Computed values

Crystal; Space group; Functional; Remark; Result
tetragonal K2SrTe; I4/mmm; r2SCAN+rVV10; the magnetic order is undecided; "largest site-resolved magnetic moment 0.02 μ_B; saturation magnetisation μ_0M_s 0.01 T; abs((N_↑ − N_↓)/(N_↑ + N_↓)) at E_F 15 %"
Hf2MnCo5B2; P4/mbm; r2SCAN; the magnetic order is undecided; "largest site-resolved magnetic moment 3.49 μ_B; saturation magnetisation μ_0M_s 0.57 T; abs((N_↑ − N_↓)/(N_↑ + N_↓)) at E_F 56 %; magnetic energy difference ΔE = E_other − E_FM (lowest-energy other order) 3 meV per magnetic atom"
rhombohedral ScCm7Mo6O30; R-3; r2SCAN+U; the magnetic order is undecided; "largest site-resolved magnetic moment 6.61 μ_B; saturation magnetisation μ_0M_s 0.15 T; magnetic energy difference ΔE = E_other − E_FM (lowest-energy other order) -1 meV per magnetic atom"
cubic Co4Fe3Mn; Im-3m; r2SCAN; -; "largest site-resolved magnetic moment 3.30 μ_B; saturation magnetisation μ_0M_s 2.39 T; abs((N_↑ − N_↓)/(N_↑ + N_↓)) at E_F 63 %; magnetic energy difference ΔE = E_other − E_FM (lowest-energy other order) 198 meV per magnetic atom"